Within the study of a defect in DD-RSH-CAM (with r2SCAN's lattice and size correction), a nitrogen vacancy in Al$_{4}$GeMgN$_{6}$ (space group #4) is found to have a DD-RSH-CAM donor ionization energy of 2.64 eV, a DD-RSH-CAM acceptor transition level of the defect relative to the valence band maximum of 3.73 eV and a DD-RSH-CAM depth of the defect's deepest level from the nearer band edge of 2.64 eV.